Simulation summary

MnTiO4 [#13], (001) surface, 7.3 Å film | PBEsol+U (remark: not the ground state; doubtful: it includes the strain energy of another functional's geometry) | surface energy γ 1.63 J/m²
SrV3O8 [C2/m], (110) surface, 14.0 Å film | LDA (remark: doubtful: it includes the strain energy of another functional's geometry) | surface energy γ 1.23 J/m²
MnCr2WO8 [Cmmm], (100) surface, 9.5 Å film | PBEsol (remark: not the ground state) | surface energy γ 1.14 J/m²
Bi2In3Ba2 [#12], (100) surface, 5.8 Å film | optB88-vdW (remark: doubtful: it includes the strain energy of another functional's geometry) | surface energy γ 0.43 J/m²